Simulation summary

O-deficient site (V_O) with added F close to the a-Al2O3/a-SiO2 interface, 1.2 Å into the amorphous Al2O3 from interface 1; r2SCAN (remark: one site in one model; shallow levels aren't counted); stable charge state across the a-Al2O3 band gap: 1 e